DFT results

formula	case	functional	remark	result
a Ga dangling bond (backed by three N) near the interface of Si3N4 on the polar faces of Al0.25Ga0.75N	0.6 Å into the Al0.25Ga0.75N from interface 1, the metal face, (0001), of Al0.25Ga0.75N against Si3N4, total charge 0, reaction: Ga-H + HF → Ga-F + H2	HSE	one path at one site in one model; the bonds that change differ from those named; not checked against measurements	relative energy of the final state (zero = neutral passivated site alone + HF gas) -0.36 eV; asymptotic reaction energy (separated reactants to separated products) -1.24 eV
SiO₂ on a Si(001) substrate (model #2)	Si dangling bond (backed by three Si, a centre of the Pb family) near the interface, 1.2 Å into the Si from interface 2, total charge 0, reaction: Si-H + HF → Si-F + H2	RPBE	one path at one site in one model; the products have a lower arrangement; not checked against measurements	relative energy of the final state (zero = neutral passivated site alone + HF gas) 0.24 eV
silicon dangling bond back-bonded to one silicon and two germanium atoms near the interface of HfO₂/SiO₂ on Si₀.₇₅Ge₀.₂₅(001) biaxially strained to match silicon	0.6 Å into the Si0.75Ge0.25 from interface 4, the lower (001) face of Si0.75Ge0.25 against SiO2, total charge 0, reaction: Si-H + HF → Si-F + H2	HISS	one path at one site in one model; the products have a lower arrangement; not checked against measurements	relative energy of the final state (zero = neutral passivated site alone + HF gas) -0.21 eV
SiO₂ on strained Si₀.₇₅Ge₀.₂₅(001), lattice-matched in-plane to Si	Si dangling bond (backed by two Si and one Ge, a model of the Pb1 centre) near the interface, 1.0 Å into the Si0.75Ge0.25 from interface 1, total charge 0, reaction: Si-H + HF → Si-F + H2	r2SCAN+rVV10	one path at one site in one model; the products have a lower arrangement; not checked against measurements	relative energy of the final state (zero = neutral passivated site alone + HF gas) -0.24 eV
threefold-coordinated Ga with a dangling bond, bonded to two As and one O, near the interface of Al₂O₃ on the Ga-terminated GaAs(001) surface	0.8 Å into the GaAs from interface 1, the upper cation-terminated (001) face of GaAs against Al2O3, total charge 0, reaction: Ga-H + HF → Ga-F + H2	HSE	one path at one site in one model; the products have a lower arrangement; not checked against measurements	relative energy of the final state (zero = neutral passivated site alone + HF gas) -0.28 eV